formula, system, method, remark, Bader charge of the attacked Ge [e], Bader charge of the leaving Se [e], Bader charge of the molecule's attacking H [e], Bader charge of the transferred H [e]
amorphous phase of GeSe2, "reaction Ge-Se + H2 → Ge-H + H-Se of one molecule with one Ge-Se bond, at one 2.53 Å bond picked for a low transition state, with the attacked Ge bonded to 3 Se, and the leaving Se to 2 Ge at an angle of 89° to the bond, at the transition state", r²SCAN+rVV10, a learned potential made the glass, 0.75, -0.55, -0.16, 0.11